First-principles data

## SrLa2YSe4 (space group P2/m)
r²SCAN+rVV10 results
avg. Bader vol. (Sr): 18.2 Å^3
avg. Bader vol. (La): 23.9 Å^3
avg. Bader vol. (Y): 16.7 Å^3
avg. Bader vol. (Se): 33.9 Å^3

## Au14InAl (space group Amm2)
r2SCAN results
avg. Bader vol. (Au): 18.6 Å^3
avg. Bader vol. (In): 14.6 Å^3
avg. Bader vol. (Al): 7.4 Å^3

## DyFe3(BO3)4 (space group P3_121)
r²SCAN+U results
avg. Bader vol. (Dy): 13.5 Å^3
avg. Bader vol. (Fe): 7.6 Å^3
avg. Bader vol. (B): 1.5 Å^3
avg. Bader vol. (O): 13.0 Å^3

## YCu4Ag (space group F-43m)
r2SCAN results
avg. Bader vol. (Y): 14.1 Å^3
avg. Bader vol. (Cu): 13.9 Å^3
avg. Bader vol. (Ag): 19.2 Å^3

## AlZrBr7 (space group Pc)
r²SCAN+rVV10 results
avg. Bader vol. (Al): 5.4 Å^3
avg. Bader vol. (Zr): 13.3 Å^3
avg. Bader vol. (Br): 39.1 Å^3

## NiZnSn (space group P4/nmm)
r2SCAN results
avg. Bader vol. (Ni): 13.1 Å^3
avg. Bader vol. (Zn): 14.2 Å^3
avg. Bader vol. (Sn): 21.8 Å^3

## Mg2MoRh5B2 (space group P4/mbm)
r2SCAN results
avg. Bader vol. (Mg): 5.4 Å^3
avg. Bader vol. (Mo): 14.1 Å^3
avg. Bader vol. (Rh): 18.4 Å^3
avg. Bader vol. (B): 7.3 Å^3

## Sr2ZnBi5 (space group I4mm)
r²SCAN+rVV10 results
avg. Bader vol. (Sr): 20.2 Å^3
avg. Bader vol. (Zn): 24.6 Å^3
avg. Bader vol. (Bi): 36.6 Å^3

## PtZnSn (space group F-43m)
r2SCAN results
avg. Bader vol. (Pt): 24.4 Å^3
avg. Bader vol. (Zn): 14.1 Å^3
avg. Bader vol. (Sn): 20.1 Å^3

## Cu10Ge3 (space group P6_3/m)
r2SCAN results
avg. Bader vol. (Cu): 11.6 Å^3
avg. Bader vol. (Ge): 15.6 Å^3

## Mn3Ga (space group P4mm)
r2SCAN results
avg. Bader vol. (Mn): 13.5 Å^3
avg. Bader vol. (Ga): 16.6 Å^3

## Y3Ga5HfO14 (space group P321)
r2SCAN results
avg. Bader vol. (Y): 13.0 Å^3
avg. Bader vol. (Ga): 8.2 Å^3
avg. Bader vol. (Hf): 9.8 Å^3
avg. Bader vol. (O): 13.8 Å^3